Computed values

r²SCAN run on Ti4MnIr5 (space group P4/mmm, No. 123) finished: electronic density of states at the Fermi level N(E_F) = 0.74 per eV per atom
r²SCAN run on YSc5Al6 (space group Immm) finished: ε_2^inter(0.5 eV) = 9.2, ε_2^inter(0.75 eV) = 14, ε_2^inter(1 eV) = 18, ε_2^inter(1.25 eV) = 25, ε_2^inter(1.5 eV) = 37, ε_2^inter(2 eV) = 30